DFT results

HNMe2 adsorbed on hydroxylated monoclinic HfO2(-111), with 2.3 terminal OH and 2.3 bridging OH per nm², non-dissociative adsorption, θ = 0.76 nm⁻²
functional: r2SCAN+rVV10
shortest N(adsorbate)-Hf(surface) bond length: 2.43 Å
closest H···O hydrogen-bonding contact, adsorbate N-H as donor: 1.88 Å
largest Δr(C–N) upon adsorption: 0.021 Å
largest Δr(N–H) upon adsorption: 0.018 Å

amorphous Ga-Zn oxide (Ga:Zn = 2:1), Ga atom (bonded to 4 O at 1.83 to 1.95 Å), defect-free, quenched sample 1
functional: r2SCAN with semicore states
remark: such values missed their lab check; a learned potential made the glass; the sign means little, as η is near 1
C_Q (e²qQ/h) of ⁷¹Ga: 21.9 MHz

IrAl (Pm-3m, No. 221), V_Ir–S complex, 8 Al and 1 Ir around S, counting Ir vacancy formation relative to pure Ir, S supplied by H2S with loss of H2
functional: PBEsol on rescaled r2SCAN geometries
remark: not checked against measurements; the real crystal is probably full of vacancies, unlike this ideal one
heat of solution without zero-point correction: 3.41 eV
ZPE-corrected solution energy (ZPE from r2SCAN): 3.31 eV

α-cristobalite SiO2(101) at a surface fluorine density of 4.9 nm⁻², ligand transfer F* + Hacac → acac* + HF, which hands acac to a top Si atom (originally bonded to 3 O and 1 F), surface unit cell of 1.63 nm²
functional: RPBE//r2SCAN+rVV10
remark: r2SCAN+rVV10 missed its lab check on barriers; the product has a lower form
max_(i<j) (E_j − E_i) along the reaction path, including desorption: 1.58 eV